Ti₄IrC₂ (Cmcm) / DFT (r2SCAN) / calculated band gap in the presence of spin-orbit coupling: 0.00 eV
ScZrCu₂Sn₂ (P3m1) / DFT (r2SCAN) / calculated band gap in the presence of spin-orbit coupling: 0.00 eV
SrRhBi (P21/c) / hybrid DFT (HSE06) / calculated band gap in the presence of spin-orbit coupling: 0.00 eV
HfTi₂Ni₂Pd₂As₄ (Pm) / DFT (r2SCAN) / calculated band gap in the presence of spin-orbit coupling: 0.00 eV
Ba2Pd4GaSb3 (P-4m2) / DFT (r2SCAN) / calculated band gap in the presence of spin-orbit coupling: 0.00 eV
HfNb₂P (Cmcm) / DFT (r2SCAN) / calculated band gap in the presence of spin-orbit coupling: 0.00 eV
YNi₄Sb₂ (P4₂/mnm) / DFT (r2SCAN) / calculated band gap in the presence of spin-orbit coupling: 0.00 eV
IrIn₆ (P4/mmm) / DFT (r2SCAN) / calculated band gap in the presence of spin-orbit coupling: 0.00 eV
MgHfRuPt (F-43m) / DFT (r2SCAN) / calculated band gap in the presence of spin-orbit coupling: 0.00 eV
HfTa2B6 (P6/mmm) / DFT (r2SCAN) / calculated band gap in the presence of spin-orbit coupling: 0.00 eV
VFeIrPt (Pmmm) / DFT (r2SCAN) / calculated band gap in the presence of spin-orbit coupling: 0.00 eV
Ni₂RhIr₂ (P-3m1) / DFT (r2SCAN) / calculated band gap in the presence of spin-orbit coupling: 0.00 eV
Eu₃SbO₆ (R-3) / DFT (r2SCAN) / calculated band gap in the presence of spin-orbit coupling: 0.00 eV
Mg₂PdBi₂ (Ibam) / DFT (r2SCAN) / calculated band gap in the presence of spin-orbit coupling: 0.00 eV
BaYPt₂ (P4/mmm) / DFT (r2SCAN) / calculated band gap in the presence of spin-orbit coupling: 0.00 eV
BaSn3Sb2 (C2/m) / hybrid DFT (HSE06) / calculated band gap in the presence of spin-orbit coupling: 0.00 eV